Crystal	Case	Theory	Remark	Result
SiO<sub>2</sub>(101) surface (α-cristobalite) bearing 4.9 OH/nm² as single silanols	reaction O-Sb(NMe2)2* + H2O + H2O → O-Sb(NMe2)(OH)* + HNMe2 + H2O (co-reactant's ligand exchange; following O-H* + Sb(NMe2)3 → O-Sb(NMe2)2* + HNMe2; the grafted Sb is bonded to one O of the surface), surface supercell of 1.63 nm²	ωB97M-V//r2SCAN+rVV10 with a CCSD(T) cluster correction	not checked against measurements	ΔE<sub>coads</sub>, both molecules before reaction, negative means bound -1.06 eV; energy of reaction between isolated reactants and isolated products -0.11 eV; reaction energy excluding product desorption (separated reactants to adsorbed products) -1.00 eV; E<sub>des</sub> (both gaseous products together) 0.90 eV
β-Si<sub>3</sub>N<sub>4</sub>(0001) with F and NH coverages of 6.0 and 6.0 nm⁻²	etch step (*N)2(*NH)SiF + HF(g) + NH3(g) → (*N)(*NH)SiF2 + *NH + NH3(g) (HF breaking the Si-N back bond (to *N), with NH3 as the proton's relay), in-plane cell area of 1.50 nm²	HSE06-D3(BJ)//r2SCAN+rVV10	not checked against measurements	combined adsorption energy E<sub>ads</sub> of both molecules in the pre-reaction complex (negative if favourable) -1.13 eV